Calculations on CsHTe$_{3}$ (space group P2$_{1}$) with r2SCAN yield an energy of formation of -0.4 eV/atom.

Calculations on ordered Cd$_{0.75}$Hg$_{0.25}$Se (space group R3m) with mBEEF yield an energy of formation of -0.6 eV/atom.

Calculations on CuZnAs (space group P63mc) with LDA (remark: doubtful: it includes the strain energy of another functional's geometry) yield an energy of formation of 0.0 eV/atom.

With LDA, we obtain for ZnGa$_{2}$S$_{4}$ (zinc gallium sulfide) (space group C2/m) (remark: doubtful: it includes the strain energy of another functional's geometry) an energy of formation of -0.7 eV/atom.

With HSE06, we obtain for B$_{2}$Al$_{2}$NAsP$_{2}$ (space group C2) an energy of formation of -0.4 eV/atom.

Calculations on Pt2FePd5 (space group I4/mmm) with PBEsol yield an energy of formation of -0.1 eV/atom.

Calculations on RbMgAsBrCl$_{5}$ (space group P1) with HSE06 yield an energy of formation of -1.4 eV/atom.

With r2SCAN, we obtain for Li$_{2}$SiS$_{3}$ (space group Imm2) an energy of formation of -1.2 eV/atom.

Calculations on the Nb-Ni compound Nb$_{5}$Ni (space group P4/mmm) with PET-OMat-S (machine-learned potential) yield an energy of formation of 0.0 eV/atom.

With LDA, we obtain for MoO$_{3}$ (molybdenum oxide) (space group R-3c) (remark: doubtful: it includes the strain energy of another functional's geometry) an energy of formation of -2.2 eV/atom. Measurements on MoO3 (molybdite, Pnma) find a formation enthalpy of -745.2 kJ/mol (298 K).

With PBEsol, we obtain for NbHf$_{3}$C$_{4}$ (niobium hafnium carbide) (space group Pmmm) an energy of formation of -0.9 eV/atom.

With PBEsol, we obtain for the Zr-Ti-Ir compound ZrTiIr (space group Imma) an energy of formation of -0.8 eV/atom.

Calculations on In$_{4}$AlSb$_{3}$As$_{2}$ (space group Imm2) with SevenNet-0 (machine-learned potential) yield an energy of formation of -0.2 eV/atom.

Calculations on Ba$_{2}$ZrTaO$_{6}$ (barium zirconium tantalum oxide) (space group Fm-3m) with r2SCAN yield an energy of formation of -3.4 eV/atom.

Calculations on the Ag-Zr-Au compound AgZr$_{2}$Au$_{3}$ (space group P4/mmm) with PET-OMAD-S (machine-learned potential) yield an energy of formation of -0.4 eV/atom.

Calculations on the Ba-Zr-Cu compound BaZrCu (space group P4/nmm) with PBEsol yield an energy of formation of 0.1 eV/atom.

Calculations on FeCN2 (space group P-6m2) with PBEsol yield an energy of formation of 0.2 eV/atom.

With r2SCAN, we obtain for the Cu-Sn compound Cu$_{3}$Sn (space group I4/mmm) an energy of formation of 0.1 eV/atom. When Cu3Sn (ε) is measured, the formation enthalpy is -31 kJ/mol, or -0.081 eV/atom (298 K).

Calculations on Ca2MgNP (space group P4/mmm) with r2SCAN yield an energy of formation of -1.1 eV/atom.

With HSE06, we obtain for ScZrAu6 (space group P4/mmm) (remark: doubtful: it includes the strain energy of another functional's geometry) an energy of formation of -0.3 eV/atom.

Calculations on La$_{6}$TeS$_{12}$ (space group R-3) with r2SCAN yield an energy of formation of -1.9 eV/atom.

Calculations on ScAlBi$_{2}$O$_{6}$ (scandium aluminum bismuth oxide) (space group Cm) with rev-vdW-DF2 (remark: doubtful: it includes the strain energy of another functional's geometry) yield an energy of formation of -2.4 eV/atom.

Calculations on LaPtPdAu (space group Pmmm) with vdW-DF3-opt1 yield an energy of formation of -0.8 eV/atom.

With PBEsol, we obtain for the Sc-Al-Sn compound ScAlSn (space group Cmcm) an energy of formation of -0.5 eV/atom.

Calculations on In$_{5}$GaN$_{2}$P$_{2}$As$_{2}$ (space group P1) with r2SCAN yield an energy of formation of -0.2 eV/atom.

Calculations on RbLiTl$_{2}$BrCl$_{3}$ (space group Pm) with r2SCAN yield an energy of formation of -1.6 eV/atom.

Calculations on Co2NiZnN (space group P4/mmm) with r²SCAN-L yield an energy of formation of -0.1 eV/atom.

With PBEsol, we obtain for Ba$_{5}$N$_{2}$S$_{2}$ (space group C2/m) an energy of formation of -1.2 eV/atom.

With PBEsol, we obtain for Na$_{2}$CdGeS$_{4}$ (space group I-42m) an energy of formation of -0.8 eV/atom.

Calculations on Mo4AuC2As (space group P-6m2) with r²SCAN-L yield an energy of formation of 0.0 eV/atom.

With HSE06, we obtain for Cr$_{2}$GaB (chromium gallium boride) (space group P6$_{3}$/mmc) an energy of formation of 0.4 eV/atom.

With PET-OMat-S (machine-learned potential), we obtain for ordered ReAs$_{1.5}$P$_{2.5}$ (space group P1) an energy of formation of -0.1 eV/atom.